Calculations on the reaction Ru(hfac)2(CO)2* → Ru(CF3C(O)CC(CF3)O)(hfac)(CO)2* + H* on Ru(0001) precovered with 5.0 H per nm² (1.59 nm² cell, hfac: hexafluoroacetylacetonate) with harmonic transition-state theory on optB88-vdW//rev-vdW-DF2 (remark: the same calculation in rev-vdW-DF2 missed its lab check on clean surfaces' barriers; the search may have missed a lower arrangement of the layer; any barrier to entering the layer is left out; may be too fast, as any rise to the separated fragments isn't counted) yield a log10 of the reaction probability per collision from the gas (300 °C, if the layer doesn't block it) of 0.0.

With harmonic transition-state theory on r2SCAN+rVV10//rev-vdW-DF2, we obtain for the reaction (CH3)3CNH2* → (CH3)3CNH* + H* on Mo(110) precovered with 10.7 F per nm² (1.12 nm² cell) (remark: the same calculation in rev-vdW-DF2 missed its lab check on clean surfaces' barriers; the layer has a lower arrangement that the search missed; the layer rearranges into a higher form than its reference, and a lower one may exist; any barrier to entering the layer is left out; may be too fast, as any rise to the separated fragments isn't counted) a log10 of the reaction probability per collision from the gas (300 °C, if the layer doesn't block it) of -0.1.